| Crystal | Symmetry | System | Functional | Remark | Result |
|---|---|---|---|---|---|
| neutral V atom interacting with a neutral Fe atom in vacuum | - | b = 0 trajectory on the lowest electronic state found, as a function of relative translational energy | scalar-relativistic PBE0 | not checked against measurements | distance of closest approach (at 1 eV) 1.492 Å; distance of closest approach (at 3 eV) 1.386 Å; distance of closest approach (at 10 eV) 1.243 Å; distance of closest approach (at 30 eV) 1.084 Å; distance of closest approach (at 100 eV) 0.876 Å; distance of closest approach (at 300 eV) 0.688 Å |
| hexagonal molybdenum(IV) telluride | - | point defect As(Mo) | DD-RSH-CAM | this method missed its lab check | highest stable charge 1 e |
| cleavage of the Si–Ge bond by aqueous OH⁻ in the SiH2(GeH3)-GeH3 cluster model of SiGe | - | microsolvated by 3 extra waters, 1 mol/L etchant, associative route | LC-ωPBE-D3(BJ)/SMD//B3LYP-D4 | this method missed its lab check; the change with temperature is unreliable; ωB97M-V's barriers for Ge and SiGe are far above those from measured etch rates | log10 of the Eyring rate per bond in s⁻¹ (80 °C, 1 mol/L of etchant) 2.6 |
| the asymmetric 44.4° grain boundary (1 -11 5)/(-1 -1 1) (Σ21) in bcc Mo | - | - | r2SCAN | not checked against measurements | grain boundary energy 2.18 J/m² |
| MgO | Fm-3m | interstitial H next to interstitial H, charge -1, spin 1/2, about D2h symmetry, nucleus: O with 4 Mg at 1.90 to 2.04 Å and 2 H at 2.02 Å, 2.02 Å from the atom with the most spin, mean of 2 alike | HSE06 | this charge is never the stable one | isotropic ¹⁷O hyperfine coupling a 4.75 MHz; axial ¹⁷O hyperfine coupling b (A∥ = a + 2b) -6.28 MHz; quadrupole coupling eQVzz/h of ¹⁷O 3.12 MHz; field-gradient asymmetry η 0.11; net spin on the atom (in its Voronoi cell) 0.033 electrons; net p spin on the atom (in its PAW sphere) 0.025 electrons |
| one N2 molecule on free-standing monolayer h-BN with a four-atom hole (one N and its three neighbours) whose 6 rim atoms are replaced by O | - | - | transition-state theory on HSE06-D3(BJ) on r2SCAN+rVV10 geometries | not checked against measurements; rough, by a factor of ten or more; no tunnelling | log10 of the rate of crossing the barrier through the sheet in s⁻¹ (per opening, from the gas at 1 bar, 25 °C) -10.5; log10 of the rate of crossing the barrier through the sheet in s⁻¹ (per opening, from the gas at 1 bar, 400 °C) -1.9 |
| Cu2O(100) with 5.6 bridging OH per 100 Å² (model for the native oxide on copper) | - | reaction O-H* + Mo(NtBu)2(NMe2)2 → O-Mo(NtBu)(NHtBu)(NMe2)2* (Mo(NtBu)2(NMe2)2 = bis(tert-butylimido)bis(dimethylamido)molybdenum), 10 Pa gas pressure, 1.43 nm² cell | transition-state theory on rev-vdW-DF2//r2SCAN+rVV10 | this method missed its lab check on sticking probabilities; a higher saddle may lie on the way; an unconfirmed saddle; from a constrained structure, not a true saddle; with estimated vibrations | log10 of the rate constant of the reaction from the adsorbed state in s⁻¹ (250 °C) 5.3 |
| B19 WIr | Pmma | r2SCAN structure, axes b < a < c | HSE06 + Boltzmann transport with a constant mean free path | not checked against measurements | transverse orbital magnetoresistance Δρ/ρ (averaged over three axes, with field times mean free path at 100 T nm) 0.81 %; transverse orbital magnetoresistance Δρ/ρ (averaged over three axes, with field times mean free path at 1000 T nm) 21 %; longitudinal orbital magnetoresistance Δρ/ρ (averaged over three axes, with field times mean free path at 100 T nm) 0.22 %; longitudinal orbital magnetoresistance Δρ/ρ (averaged over three axes, with field times mean free path at 1000 T nm) 4.8 % |
| the gas-phase protolysis SiHCl3 + (CH3)3CNH2 → SiCl3NHC(CH3)3 + H2 | - | - | transition-state theory with Eckart tunneling on PW6B95-D3(BJ)//ωB97X-D3(BJ) | the same calculation in ωB97M-V missed its lab check on rates | log10 of the rate constant in cm³ molecule⁻¹ s⁻¹ (100 °C, high-pressure limit) -34.0; log10 of the rate constant in cm³ molecule⁻¹ s⁻¹ (200 °C, high-pressure limit) -30.3; log10 of the rate constant in cm³ molecule⁻¹ s⁻¹ (300 °C, high-pressure limit) -27.8; log10 of the rate constant in cm³ molecule⁻¹ s⁻¹ (400 °C, high-pressure limit) -25.9 |
| zinc(II) oxide | - | Cu(Zn)-V(O) associate, charge +2, spin 1/2, about Cs symmetry, nucleus: Zn with 4 O at 1.95 to 2.01 Å, 3.15 Å from the atom with the most spin, mean of 2 alike | PBEsol on HSE06 geometries | - | quadrupole coupling eQVzz/h of ⁶⁷Zn 9.51 MHz; net spin on the atom (in its Voronoi cell) 0.011 electrons |
| lone aluminum adatom at an A step on Al(111) whose edge has silicon in every second site | - | - | transition-state theory on r2SCAN+rVV10 | this method missed its lab check on barriers; the adatom is metastable, as it's lower once it enters or rearranges the surface; the added element's arrangement is assumed | rate per path of descending the step by a hop (25 °C) 6.6e+06 s⁻¹; rate per path of descending the step by a hop (100 °C) 1.1e+08 s⁻¹; rate per path of descending the step by a hop (250 °C) 2.7e+09 s⁻¹; rate per path of descending the step by a hop (400 °C) 1.6e+10 s⁻¹ |
| the aqueous cleavage of the Si-Si bond of SiH2(OH)-SiH2OH (a cluster model of silicon) by water | - | 3 further explicit waters, in pure water, associative path | ωB97M-V/C-PCM//B3LYP-D4 | this method missed its lab check; in ωB97M-V/SMD it lies below a neighboring minimum, so is no barrier from that side | Gibbs energy of the first transition state relative to the separated reactants (Si-O forms and 2 H transfers, 25 °C) 90.6 kJ/mol |
| C16 Zr2Ni | I4/mcm | r2SCAN structure | PBEsol + Boltzmann transport with a constant mean free path | not checked against measurements | transverse orbital magnetoresistance Δρ/ρ (averaged over three axes, with field times mean free path at 100 T nm) 3.1 %; transverse orbital magnetoresistance Δρ/ρ (averaged over three axes, with field times mean free path at 1000 T nm) 78 %; longitudinal orbital magnetoresistance Δρ/ρ (averaged over three axes, with field times mean free path at 100 T nm) 1.7 %; longitudinal orbital magnetoresistance Δρ/ρ (averaged over three axes, with field times mean free path at 1000 T nm) 32 % |
| amorphous In-Ga-Zn-O (In:Ga:Zn = 2:1:1) | - | In atom (bonded to 5 O and 1 H; to 5 O without the defect; 2.08 Å from the defect) at interstitial H (charge -1; as H on metal; nearest metals Ga at 1.8 Å, In at 2.1 Å, Zn at 2.6 Å, Zn at 2.7 Å and In at 3.0 Å) | r2SCAN | such values missed their lab check, which had only other elements; a learned potential made the glass; usually not the lowest form at this charge | quadrupole coupling C_Q of ¹¹⁵In -173 MHz; field-gradient asymmetry η 0.56 |
| CH2CNH adsorbed on Si-terminated CoSi2(111) | - | - | rev-vdW-DF2 | - | N-H bond length within the adsorbate 1.03 Å |
| indium(III) phosphide | - | point defect As(In) | r2SCAN+rVV10 | - | distance from the As atom to its nearest neighbour, P (charge +1) 2.43 Å; displacement of the As atom from the lattice site (charge +1) 0.05 Å; distance from the As atom to its nearest neighbour, P (charge 0) 2.46 Å; displacement of the As atom from the lattice site (charge 0) 0.15 Å |
| InGaZnO4 in the amorphous state | - | In atom (neighbours O at 2.06, 2.07, 2.16, 2.22 and 2.25 Å; nearest metal In at 3.15 Å; 4.41 Å from the defect) at an O vacancy (charge +1; the missing O was bonded to 1 In, 1 Ga and 1 Zn; nearest metals Ga at 1.7 Å, Zn at 2.1 Å, In at 2.2 Å, Zn at 2.8 Å and Zn at 3.0 Å) | LAK on r2SCAN geometries | not checked against measurements; a learned potential made the glass; the isotropic part lacks core polarization; this form is never the stable one in HSE06 | isotropic ¹¹⁵In hyperfine coupling 53.7 MHz; principal ¹¹⁵In hyperfine value (smallest in size) 51.5 MHz; principal ¹¹⁵In hyperfine value (middle in size) 51.7 MHz; principal ¹¹⁵In hyperfine value (largest in size) 57.9 MHz |
| amorphous In-Ga-Zn-O (In:Ga:Zn = 5:1:6) | - | O atom (bonded to 2 In and 2 Zn; 3.04 Å from the defect) at an O vacancy (charge 0; the missing O was bonded to 3 In and 1 Zn; nearest metals In at 1.5 Å, Zn at 1.8 Å, In at 2.3 Å, In at 2.9 Å and Zn at 3.3 Å) | LAK on r2SCAN geometries | such values missed their lab check; a learned potential made the glass | quadrupole coupling C_Q of ¹⁷O -1.77 MHz |
| Al–CH3CH(CH2)CH3 bond scission in Al(CH3CH(CH2)CH3)2I* yielding Al(CH3CH(CH2)CH3)I* and CH3CH(CH2)CH3* on the Al/Sc-terminated Al3Sc(111) slab | - | - | optB88-vdW//rev-vdW-DF2 | the same calculation in rev-vdW-DF2 missed its lab check; an adsorbate has partly split | activation barrier from the adsorbed reactant 0.70 eV |
| HfO2 | P42/nmc | N on O's site | DD-RSH-CAM | - | distance from the N atom to its nearest neighbour, O (charge +2) 1.38 Å; displacement of the N atom from the lattice site (charge +2) 1.29 Å; distance from the N atom to its nearest neighbour, O (charge +1) 1.46 Å; displacement of the N atom from the lattice site (charge +1) 0.01 Å; distance from the N atom to its nearest neighbour, Hf (charge -1) 2.05 Å; displacement of the N atom from the lattice site (charge -1) 0.11 Å |
| InP (space group F-43m) doped with 3.1×10²⁰ cm⁻³ C occupying 1.56% of the P sublattice | - | regular array of uncharged dopant atoms, r2SCAN+rVV10-optimized cell of the undoped host, spin-orbit effects omitted | LAK on r2SCAN geometries | not checked against measurements | dopant scattering potential for holes (rms matrix element times cell volume, between states 0.46 Å⁻¹ apart and 0.16 eV from the band edge) 25 eV Å³ |
| (2×2)-O/Ru(0001) (0.25 ML, hcp hollow) | - | F atom (bonded to W, and to Ru of the surface; one of 2 alike) of intact adsorbed WF6, θ = 0.99 nm⁻² | PBEsol ΔSCF on r2SCAN+rVV10 geometries | not checked against measurements; partly dissociated, with a bond stretched by over 18%; a bond of the surface opens | core-level F 1s binding-energy shift (relative to F bonded to W in gaseous WF6, after adding the adsorbate-free surface's work function) -4.63 eV |
| interstitial B at the coincidence interface of tetragonal MoSi2(110) with Ta-terminated WC-type TaN(0001) | - | one solute atom per 0.71 nm², matched at 4:9 surface cells, rotated by 0.1°, TaN strained by 2.8% and 2.5% | PBEsol | the same calculation in r2SCAN missed its lab check; an idealized interface, with no sites tried inside the TaN; the conductor would break within itself first | Rice-Wang change in the work of separation per solute atom (negative if embrittling) (solute on the MoSi2 fracture surface) 0.45 eV |
| mono-F-terminated Si(100)-(2×1) (one F bonded to each dimer atom) | - | etch step (*Si)2SiF2 + F(g) → (*Si)SiF3 + *Si• (F• breaking the Si-Si back bond; once the site has reacted with 1 F2), 1.18 nm² slab cell | r2SCAN+rVV10 | this method missed its lab check on barriers; no saddle was found; semilocal DFT tends to lower or remove radicals' barriers | activation barrier (from the start of the path) 0.00 eV |
| Te-doped m-Hf0.5Zr0.5O2 (P21/c), 6.25 cat% Te | - | stress-free, Hf15Zr15Te2O64 SQS supercell, one configuration | HSE06 on r2SCAN+rVV10 geometries | not checked against measurements | highest filled level relative to the polar Pca21 phase's (aligned at the anions) -0.10 eV; lowest empty level relative to the polar Pca21 phase's (aligned at the anions) -0.22 eV |
| aqueous-phase [Ru(C6H4O2)(H2O)4] | - | octahedral, singlet, ligand bound by 2 phenolic O; ligand, in any protonation state: catecholate | B3LYP-D4/C-PCM with 12 explicit outer waters | - | mean bond length from Ru to the ligand's phenolic O 2.095 Å; mean bond length from Ru to water 2.176 Å; number of hydrogen bonds donated to the outer waters 8; number of hydrogen bonds accepted from the outer waters 7 |
| the intermediate in the aqueous cleavage of the Nb-O bond of NbO(OH)2-ONbO(OH)2 (a cluster model of Nb2O5) by HF | - | 3 further explicit waters, etchant at 1 mol/L, a path on which the metal first binds the new group; at this point: with the bond whole and a new group other than water on the metal | ωB97M-V/SMD//B3LYP-D4 | - | Nb-O Wiberg bond order (bond to the leaving group) 0.60; intrinsic atomic orbital charge on the central Nb 1.88 e; intrinsic atomic orbital charge on the leaving O -0.85 e; Nb-F Wiberg bond order (new bond) 0.63 |
| Ni-substituting Al at the [001] symmetric tilt Σ5 (210) grain boundary in CsCl-type NiAl | - | segregation site: Ni, 2.7 Å from the GB plane, GB area per antisite atom 0.73 nm² | r2SCAN | not checked against measurements | segregation energy from a substitutional site in bulk NiAl (negative if bound) -0.46 eV |
| methylated amorphous SiO2 (a model of SiOCH), with 2.8 Si-CH3 and 1.4 OH per nm², carrying the product of O-H* + Ru(EtCp)(dmpd) → O-Ru(EtCp)* + Hdmpd | - | reaction Ru(EtCp)* + H2 → RuH(EtCp)* + H* (with that H on an atom that held the fragment), in-plane cell area 1.45 nm² | r2SCAN+rVV10 | one patch of a glass that a learned potential made; the precursor's own reaction is doubtful; the slab may have a lower form | length of the new H-O bond in the product 0.99 Å; length of the new Ru-H bond in the product 1.70 Å |
| H-transfer step from adsorbed H2O to the Co(0001) surface, H2O* → OH* + H* | - | - | optB88-vdW//rev-vdW-DF2 | not checked against measurements | reaction energy (each species adsorbed separately) -0.66 eV |
| gaseous Ru(O)H2⁺ | - | rearranged, cation of: dihydridooxoruthenium | ωB97M-V//ωB97X-D3(BJ) | - | ground-state spin multiplicity 4 |
| the aqueous equilibrium [Ta(SO4)(OH)3(H2O)2] + HSO4⁻ + H⁺ ⇌ [Ta(SO4)2(OH)(H2O)3] + H2O | - | ligand, in any protonation state: sulfate | PBE0-D3(BJ)/SMD//B3LYP-D4 with 12 explicit outer waters | not checked against measurements, and ωB97M-V/SMD's mean absolute error on binding constants is 1.8 log units | log10 of the equilibrium constant at 25 °C -6.5 |